At the HSE06 level, interstitial hydrogen near the interface of a HfO2/SiO2 stack on Si0.75Ge0.25(001) strained to the Si lattice (0.6 Å into the amorphous SiO2 from interface 4, the lower (001) face of Si0.75Ge0.25 against SiO2, bonded to 2 Si at charge +1, bonded to 1 Si at charge -1) (remark: one site in one model; this method missed its lab check) shows an E_rel (q: 0 → -1, after the vertical transition) of 0.36 eV, an optical (vertical) defect level for charge -1 → 0, referenced to the valence band edge of Si0.75Ge0.25 of 0.30 eV, an E_rel (q: -1 → 0, after the vertical transition) of 0.28 eV and an offset ΔQ of the potential energy minima in the configuration coordinate diagram, 0/-1 of 4.0 amu^½ Å.